Crystal; Space group; System; Method; Mean screening shift of the Au 4f7/2 core level [eV]
tetragonal AuSmAs₂; P4/nmm; element: Au; r2SCAN meta-GGA; 0.17